Computed values

a-InGaZnO4 (cooling rate 3 K/ps), O atom (neighbours Ga at 1.90 Å (which has 4 O), Ga at 2.06 Å (5 O), In at 2.17 Å (5 O), In at 2.27 Å (5 O); 3.26 Å from the defect) at an O vacancy (charge +2; the missing O was bonded to 1 In, 1 Ga and 2 Zn; nearest metals Zn at 2.1 Å, Zn at 2.2 Å, Ga at 2.2 Å, In at 2.3 Å and Ga at 2.9 Å) by r2SCAN meta-GGA (remark: not checked against measurements; a learned potential made the glass; without the cell's charged background, about 0.2 eV higher per unit of positive charge; with the core hole its sign may differ) → initial-state O 1s core-level binding energy shift relative to the O average in the defect-free film 0.55 eV, defect-induced initial-state shift in the O 1s binding energy of the same atom 0.69 eV